HSE run on Pb2H2Cl4 (space group P21/c, #14) finished: computed band gap = 1.39 eV
DSH run on fcc Ar, at 3 GPa finished: computed band gap = 14.31 eV [lab value: Ar (solid, Fm-3m) at ambient pressure: band gap 14.16 eV (4.2 K, exciton absorption series limit)]